* monoclinic ordered Cd2Ge0.5Si0.5O4 [P2/m], +2.4% biaxial strain in the (010) plane: HSE06 hybrid DFT maximum first-shell bond length around silicon 1.903 angstrom